Calculated properties

Q: What does r2SCAN meta-GGA give for an O atom (bonded to 2 In and 1 Ga; 3.17 Å from the defect) at an O vacancy holding one H (charge +1; as H on metal; the missing O was bonded to 1 In, 2 Ga and 1 Zn; nearest metals Ga at 1.9 Å, Ga at 2.2 Å, In at 2.3 Å, Zn at 2.5 Å and Ga at 3.0 Å) in amorphous InGaZnO4 of low density (4.75 g/cm³) (remark: not checked against measurements; a learned potential made the glass; without the cell's charged background, about 0.2 eV higher per unit of positive charge; with the core hole its sign may differ)?
A: The ΔE_B(O 1s, initial state) with respect to the pristine-film O average is 0.32 eV and the initial-state O 1s core-level shift (CLS) from the same atom's binding energy in the pristine structure is 0.17 eV.